[r²SCAN] B2 TbMg (remark: 4f levels left out): theoretical bandgap energy = 0.00 eV
[r²SCAN] Y3Si (Pnma): elastic tensor component C11 = 111 GPa, elastic tensor component C12 = 44.2 GPa, elastic tensor component C13 = 40.9 GPa, elastic tensor component C22 = 97.0 GPa, elastic tensor component C23 = 28.7 GPa, elastic tensor component C33 = 90.8 GPa
[r²SCAN] Zr2Ag2GeSiAs2 (P-4m2): ρλ along the worst axis = 91.8 ×10⁻¹⁶ Ω m²
[r²SCAN+rVV10] Y4SnSe2S (Imma): unscreened Drude plasma frequency ħω_p = 3.46 eV, lowest unscreened intraband plasma energy over electric-field directions = 3.24 eV, lowest plasmon energy ħω_pl = 16.08 eV, solar-weighted absorptance of an optically thick sample = 56 %, daylight transmittance of a 10 nm film = 48 %, width of the photon-energy range with hyperbolic dispersion = 0.00 eV
[r²SCAN] V9Mn2 (C2/m): shear modulus μ = 54.4 GPa, Young's modulus of elasticity = 151 GPa, Poisson's ratio = 0.38, mass per unit volume = 6.81 g/cm³, bulk modulus under hydrostatic loading = 214 GPa, universal anisotropic index = 1.6
[r²SCAN] HfNb3Sn2C2 (P3m1): average Bader charge of Hf = 1.62 e, average Bader charge of Nb = 1.27 e, average Bader charge of Sn = -0.74 e, average Bader charge of C = -1.97 e
[r²SCAN] V7W2Mo2 (C2/m): net spin moment μS from a spin-orbit calculation = 1.53 μB per formula unit
[r²SCAN] Ni3PtN (Pm-3m): bulk elastic modulus = 238 GPa
[r²SCAN + spin-orbit coupling] GeO (Pbcm): r2SCAN+SOC band gap = 2.53 eV
[r²SCAN+rVV10] monoclinic K2TeCl6: theoretical smallest direct gap = 3.09 eV, theoretical band gap in the presence of spin-orbit coupling = 2.71 eV
[r²SCAN] MnFeIrSi (F-43m): color coordinate L* = 74, a* value = 0.00, CIE 1976 b* coordinate = -4, CIE 1976 a,b chroma = 4
[r²SCAN] Hf4CoGe (I422): electric field gradient (EFG) Vzz at hafnium nuclei = 13.6 ×10²¹ V/m², EFG asymmetry (Hf) = 0.15, magnitude of CQ(Hf) = 1105 MHz, highest nuclear quadrupole resonance frequency of hafnium = 236 MHz, electric field gradient (EFG) Vzz at cobalt nuclei = -0.14 ×10²¹ V/m², EFG asymmetry (Co) = 0.02